LAK on r²SCAN geometries predicts that an In atom (bonded to 6 O at 2.05 to 2.40 Å) in amorphous multicomponent oxide with In, Ga and Zn cations in a mole ratio of 10:1:1 (no defects, quench #7) (remark: such values missed their lab check, which had only other elements; a learned potential made the glass) has a ¹¹⁵In NMR quadrupolar coupling parameter C_Q of -372 MHz.